Computed values

r2SCAN gives neutral V(In) in RhPdCuIn intermetallic (F-43m) (32-atom supercell, elemental reference states) (remark: doubtful) a defect formation energy of 3.68 eV.

optB86b-vdW gives a neutral Al-on-Zn antisite (next to 3 Al and 9 Zn) in Zn4Al3 (P63/m) (28-atom cell, Al-rich) (remark: doubtful: it includes the strain energy of another functional's geometry) a defect formation energy of 0.22 eV.

PBEsol gives neutral V(Cu) in LiCuAl2Se4 (lithium copper aluminum selenide) (I-42m) (32-atom supercell, elemental reference states) (remark: doubtful) a defect formation energy of 0.79 eV.

MACE-MPA-0 (machine-learned potential) gives neutral V(I) (site 3 of 4) in molybdenum triiodide (MoI3) (Pmmn) (32-atom simulation cell, Mo-rich chemical potentials) (remark: doubtful: it includes the strain energy of another functional's geometry) a defect formation energy of 1.58 eV.

HSE06 gives neutral Ga(Sb) (site 3 of 8) in GaAl7Sb8 (gallium aluminum antimonide) (Cm) (32-atom supercell, elemental reference states) (remark: doubtful: it includes the strain energy of another functional's geometry) a defect formation energy of 2.47 eV.

r2SCAN predicts that neutral V(Ti) (next to 2 Ge, 3 Si and 10 Ti) in Ti10Ge3Si3 (Amm2) (32-atom supercell, elemental reference states) has a defect formation energy of 3.46 eV.

r²SCAN+D3(BJ) predicts that neutral V(Se) (site 2 of 5) in CdZn5SSe5 (P3m1) (36-atom supercell, elemental reference states) has a defect formation energy of 4.00 eV.

r2SCAN predicts that neutral Ge(i) in Ba2Ag4SnGe3 (barium silver tin germanide) (P-4m2) (30-atom supercell, elemental reference states) (remark: doubtful) has a defect formation energy of 1.25 eV.

r2SCAN predicts that neutral V(C) in Zr5TaC2N4 (P-6m2) (48-atom supercell, elemental reference states) has a defect formation energy of 1.66 eV.

SevenNet-l3i5 (machine-learned potential) gives neutral Ti(Nb) in Ti2NbCo3 intermetallic (Imma) (24-atom supercell, elemental reference states) a defect formation energy of -0.60 eV.

HSE06 gives neutral V(Ba) in Ba2MgAl7 intermetallic (P-4m2) (30-atom supercell, elemental reference states) (remark: doubtful: it includes the strain energy of another functional's geometry) a defect formation energy of 3.48 eV.

r²SCAN+SOC predicts that neutral V(Si) in SrCaZn2Si2 (strontium calcium zinc silicide) (P-3m1) (24-atom supercell, elemental reference states) has a defect formation energy of 2.22 eV.